Calculated properties

triclinic Ru2P2SeS (P-1), P-1 chemical order, 57% hetero-pairs
functional: OFR2
remark: doubtful: it includes the strain energy of another functional's geometry
total energy minus that of the P-1 configuration in which 36% of pairs are unlike: 4.294 meV atom⁻¹